First-principles data

formula & symmetry & system & theory & remark & distance from the N atom to its nearest neighbour, Y (charge -3) [Å] \\
\hline
cubic Y2O3 & Ia-3 & interstitial N & HSE06 & the guest may have taken a host atom's site & 2.14 \\